Calculated properties

formula; system; theory; result
solid Ti(C7H10FSi)Cl3 (C7H10FSi has SMILES C[Si](C)(F)[c-]1cccc1); P-1 molecular crystal with 4 formula units in the primitive unit cell; rev-vdW-DF2; "mean bond length ⟨d(Ti–Cl)⟩ 2.238 Å; mean bond length ⟨d(Ti–C)⟩ 2.355 Å; minimum intermolecular Cl–H distance 2.75 Å; minimum intermolecular F–H distance 2.43 Å; closest approach of chlorine atoms in different molecules 3.43 Å; minimum intermolecular Ti–Cl distance 4.28 Å"
solid Ti2(OiPr)6Cl2; crystallizing as discrete molecules in P43212, with Z = 4 for the primitive cell; rev-vdW-DF2; "mean bond length ⟨d(Ti–Cl)⟩ 2.335 Å; mean bond length ⟨d(Ti–O)⟩ 1.907 Å; mean bridged Ti-Ti distance 3.211 Å; closest approach of hydrogen atoms in different molecules 1.99 Å; minimum intermolecular Cl–H distance 2.82 Å; minimum intermolecular C–H distance 2.88 Å"
solid TiCl4; molecular crystal, space group P21/c, 4 formula units per primitive cell; rev-vdW-DF2; "mean bond length ⟨d(Ti–Cl)⟩ 2.180 Å; closest approach of chlorine atoms in different molecules 3.69 Å; minimum intermolecular Ti–Cl distance 3.96 Å"
solid Ti(C11H19NSi)Cl2 (C11H19NSi has SMILES CC(C)(C)[N-][Si](C)(C)c1ccc[cH-]1); molecular crystal, space group P-1, 2 formula units per primitive cell, an ordered model of a disordered crystal; rev-vdW-DF2; "mean bond length ⟨d(Ti–Cl)⟩ 2.277 Å; mean bond length ⟨d(Ti–N)⟩ 1.920 Å; mean bond length ⟨d(Ti–C)⟩ 2.363 Å; minimum intermolecular Cl–H distance 2.71 Å; closest approach of carbon atoms in different molecules 3.36 Å; closest approach of hydrogen atoms in different molecules 2.23 Å"